Simulation summary

We ran PBEsol on AgTaO3 (No. 167) ([0001] axis strained uniaxially by -1.5%) and found that its calculated lowest direct bandgap is 1.834 eV.

When Au2Ni3Sn2 (Cm) is calculated with LDA, the N(E) within ~0.2 eV of E_F is 0.596 states/eV per atom.

When Na6Cl5Br (No. 65) (ε_biax = -0.5% in the (010) plane) is calculated with PBE, the atomic volume is 24 Å3/atom.

When ordered ZrGe0.5Si0.5O4 (No. 82) ([110] axis strained uniaxially by -1.2%) is calculated with HSE06@PBE, the calculated VBM–CBM gap is 6.0 eV.

When Ag5AuSn2 (No. 25) is calculated with PBE, the atomic volume is 19 Å3/atom.

When Ta2MoN3 (No. 187) is calculated with WC, the N(E) within ~0.2 eV of E_F is 0.386 states/eV per atom.

We ran rigid-ion Morse (force field) on SnTi2O6 (C2) (+1% biaxial strain in the (001) plane) (remark: doubtful: this method may have relaxed the cell to another structure than the given one) and found that its atomic volume is 21 Å3/atom.

When Ta4WC5 (R-3m) is calculated with PBE, the atomic volume is 11 Å3/atom.

When a two-dimensional structure of WSeTe (+1.2% in-plane biaxial strain) is calculated with HSE06@PBE, the calculated VBM–CBM gap is 1.6 eV.

When BaNi2PAs (No. 107) (ε_biax = +1% in the (001) plane) is calculated with PBEsol (remark: doubtful: the k-mesh, or the interpolation on it, may be too coarse), the N(E) within ~0.2 eV of E_F is 0.739 states/eV per atom.

When a two-dimensional structure of ordered BiSbSe0.5Te2.5 is calculated with PBE (remark: doubtful: it includes the strain energy of another functional's geometry), the formation energy per atom is -0.2 eV per atom.

When GeSi2C3 (No. 156) is calculated with PBEsol, the incompressibility is 211 GPa.